First-principles data

At the GFN1-xTB (tight binding) level, SnSi (F-43m) shows an enthalpy of mixing ΔH_mix with respect to pure Fd-3m silicon and Fd-3m tin of 230.1 meV/atom.